Q: What does r2SCAN give for an O atom (bonded to 3 In and 1 Ga; 3.28 Å from the defect) at an O vacancy with one H 2.6 Å away (charge -1; as H on metal; the missing O was bonded to 2 In and 1 Ga; the metals nearest to the vacant site are In at 1.4 Å, In at 1.9 Å, Ga at 2.2 Å, In at 3.4 Å and In at 3.4 Å) in amorphous InGaO_x (In/Ga = 2/1) (remark: such values missed their lab check; a learned potential made the glass; metals trap two of the electrons, and in HSE06 such forms are almost never as stable as charge +1)?
A: The quadrupole coupling C_Q of ¹⁷O is 2.54 MHz and the field-gradient asymmetry η is 0.80.

Task: estimate the ωB97X-D3(BJ) result for the reaction of ZrCl4 with HBr to form ZrBrCl3 and HCl in the gas phase.
Answer: reaction entropy at 298 K and 1 bar 8.7 J/(mol K) and zero-point contribution to the reaction enthalpy 0.8 kJ/mol

Task: estimate the r2SCAN on r2SCAN+rVV10 geometries result for a free-standing (111) film of 5 cation layers cut from polar orthorhombic (Pca21) HfO2 (polar axis c, with 4 × (O replaced by NH) on each face per 45 Å² cell) (remark: not checked against measurements; sensitive to the arrangement of H).
Answer: vacuum level at the polarization's positive face minus that at its negative face -1.43 eV

Q: What does transition-state theory on r2SCAN+rVV10 with PBEsol's prefactor give for a single Ni adatom at an A step (with a square microfacet) of Pt(111) (remark: this method missed its lab check on barriers; the slab's magnetism may be an artefact)?
A: The rate per path of descending the step by a hop (25 °C) is 9100 s⁻¹, the rate per path of descending the step by a hop (100 °C) is 470000 s⁻¹, the rate per path of descending the step by a hop (250 °C) is 4.3e+07 s⁻¹ and the rate per path of descending the step by a hop (400 °C) is 5.2e+08 s⁻¹.

Q: What does rev-vdW-DF2 give for Rh in place of one Ti atom 5.1 Å below the Si/Ti-terminated TiSi(210) surface (axes b < c < a) (remark: this method missed its lab check on pure metals)?
A: The substitution energy (Rh taken from solid Rh, Ti returned to solid Ti) is 1.22 eV.

Q: What does r2SCAN+rVV10//rev-vdW-DF2 give for adsorbed CH2C(CH)N → adsorbed CH2CCH + adsorbed N on θ-CuAl2(101) with Al/Cu termination (remark: not checked against measurements; the surface itself rearranges)?
A: The reaction energy (each species adsorbed separately) is -0.01 eV.

Q: What does RPBE//rev-vdW-DF2 give for Si3H8 adsorbed on Ni/Si-terminated NiSi(111) precovered with 1.9 dmap per nm² (1.54 nm² cell, dmap: 1-dimethylamino-2-propoxide) (remark: the same calculation in rev-vdW-DF2 missed its lab check on clean surfaces; an adsorbed state may be short-lived; it may split as it lands; the layer has a lower arrangement that the search missed; the clean surface's cell may differ in width)?
A: The change in adsorption energy from the clean surface (positive if weaker) is -0.12 eV.

Q: What does HSE06 give for B on Si's site next to S on O's site in alpha-quartz SiO2 (P3221) (charge +2, spin 1/2, about C1 symmetry, nucleus: O with 2 Si at 1.62 Å, 2.83 Å from the atom with the most spin)?
A: The net p spin on the atom (in its PAW sphere) is 0.021 electrons.

Task: estimate the r2SCAN on PBEsol geometries result for disorder due to antisite defects in Al2 Sc1 (Fd-3m) (long-range atomic order 0.01, ordered limit 1, random limit 0) (remark: the lattice partly rebuilt itself on relaxing; a cell changed shape, which a film might not allow).
Answer: rough share of the projected density of states at the Fermi level (on Sc) 83 % and rough share of the projected density of states at the Fermi level (on Al) 17 %

Q: What does LAK on r2SCAN geometries give for a hydroxyl's H at interstitial H (charge +1) in a-InGaZnO4 model prepared by cooling at 270 K/ps (remark: such values missed their lab check, which had only other elements; a learned potential made the glass; some sites include a lasting rearrangement of the glass)?
A: The size of the quadrupole coupling C_Q of ²H (mean over the 6 sites where its O is bonded to 1 In and 2 Zn) is 0.246 MHz.

Task: estimate the harmonic transition-state theory on RPBE//rev-vdW-DF2 result for the reaction Co(acac)2* → Co(CH3C(O)CHC(CH2)O)(acac)* + H* on Si-terminated CoSi2(111) precovered with 4.7 I per nm² (1.49 nm² cell, acac: acetylacetonate) (remark: the layer rearranges into a higher form than its reference, and a lower one may exist; may be too fast, as any rise to the separated fragments isn't counted; the reactant is unbound in this method, so this means little).
Answer: log10 of the forward rate constant in s⁻¹ (200 °C) -13.5, log10 of the forward rate constant in s⁻¹ (300 °C) -9.2 and log10 of the forward rate constant in s⁻¹ (400 °C) -6.2

Q: What does RPBE ΔSCF on r2SCAN+rVV10 geometries give for a C atom (bonded to 3 H and O; one of 3 alike) of intact adsorbed Si(nPr)(OMe)3 on clean Mo(110) (adsorbate coverage of 0.65 per nm²) (remark: its lab check passed, but had no case like this; at best metastable, as a reacted form is lower)?
A: The core-level C 1s binding energy (from the Fermi level, calibrated to one measured line) is 286.66 eV.